First-principles data

With r2SCAN + T-matrix and Boltzmann transport, we obtain for B at an interstitial site (Bᵢ) in diamond-cubic Ge (Fd3̄m) (charge state -1, free-carrier scattering neglected, defect concentration 1 × 10²⁰ cm⁻³) (remark: this method missed its lab check on dopants that give free carriers; rough, as its electronic state depends on the k-points) a mean phonon-defect scattering rate at 0.5 THz (force-constant perturbation only) of 0.17 ns⁻¹, a mean phonon-defect scattering rate at 1 THz (force-constant perturbation only) of 4.3 ns⁻¹, a mean phonon-defect scattering rate at 1.5 THz (force-constant perturbation only) of 75 ns⁻¹, a mean phonon-defect scattering rate at 2 THz (force-constant perturbation only) of 110 ns⁻¹, a mean phonon-defect scattering rate at 3 THz (force-constant perturbation only) of 84 ns⁻¹ and a mean phonon-defect scattering rate at 4 THz (force-constant perturbation only) of 78 ns⁻¹.